Simulation summary

AlN5Sc4 in No. 71; r2SCAN; a 3.114 angstrom; b 4.459 angstrom; cell parameter along the c axis 15.57 angstrom